Ni₂CoSe₄ [C2/m, #12] by r2SCAN+SOC -> magnetocrystalline anisotropy constant 0.46 MJ/m³, magnetic anisotropy energy (MAE) 0.11 meV per magnetic atom
NiPdPtCu [I-4m2] by r2SCAN+SOC -> magnetocrystalline anisotropy constant -1.68 MJ/m³, magnetic anisotropy energy (MAE) -0.55 meV per magnetic atom, spin-only magnetisation 0.35 T